Within RPBE + harmonic transition-state theory on rescaled r²SCAN geometries and vibrations, Cl migration by the interstitial mechanism in CuAl2 (I4/mcm) (in the slowest direction, within the (001) plane) (remark: not checked against measurements; most of the impurity would be trapped at vacancies, so a measured diffusivity would be lower) is found to have a base-10 logarithm of the diffusivity D (m²/s) at 100 °C of -27.5, a base-10 logarithm of the diffusivity D (m²/s) at 400 °C of -17.9, a base-10 logarithm of the diffusivity D (m²/s) at 800 °C of -13.5, an apparent activation energy of the diffusion coefficient at 400 °C of 1.60 eV and a log10 of the diffusion pre-exponential factor D$_0$ (m²/s) at 400 °C of -6.0.